Simulation summary

CaSr2Zn [P4mm] by SevenNet-0 (machine-learned potential) => volume per atom 39 Å³ per atom
MoW2 [Cmmm] by DFT-PBEsol => volume per atom 16 Å³ per atom
As4GeHg2Sn [I-4] by DFT-PBEsol (remark: without LO-TO splitting) => highest Γ-point phonon frequency 246 cm^-1
Hf4S7Te [Pm] by r²SCAN+D3(BJ) => frequency of the lowest Γ-point optical mode (negative values denote imaginary frequencies) 20.49 cm^-1
Co2Si [Fm-3m] by DFT-HSE06 (remark: doubtful) => spin polarisation in the vicinity of the Fermi level -60.75 %, largest single-site spin moment (m_max) 0.721 μB
Mn6N [P-31m], +0.8% biaxial strain in the (0001) plane by SevenNet-l3i5 (machine-learned potential) => frequency of the lowest Γ-point optical mode (negative values denote imaginary frequencies) 84.27 cm^-1
CuTi4Zn [P4/mmm] by MACE-MPA-0 (machine-learned potential) => VRH shear modulus G 46.92 GPa, isotropic Young's modulus in the Voigt–Reuss–Hill (VRH) scheme 125.0 GPa, C11 191.0 GPa, C12 71.06 GPa, C13 112.4 GPa, C33 142.8 GPa
GeHfO8Zr2 [Cmm2] by DFT (LDA) (remark: doubtful: it includes the strain energy of another functional's geometry) => E_f -3.3 eV atom⁻¹
Ga2Hf3InIr3Mg3 [Imm2] by vdW-DF3-opt1 (remark: doubtful) => directionally averaged hole effective mass (harmonic mean) 0.542 m_0
N4Nb3Zr [Pm-3m] by RPA@r²SCAN (remark: doubtful: the cell and its end members may not have kept one structure) => mixing energy relative to ZrN and NbN in the Fm-3m structure 1.666 meV atom⁻¹
Rh5Ta3 [Cmmm], +0.8% biaxial strain parallel to (001) by MACE-MPA-0 (machine-learned potential) (remark: without LO-TO splitting) => highest Γ-point phonon frequency 192 cm^-1
C2GaMo2Ti [P6_3/mmc], in the TiMo2AlC2 lattice by DFT-r2SCAN => average nearest-neighbor distance 2.232 Å, average nearest-neighbor distance at the 12-coordinate Ga site 2.880 Å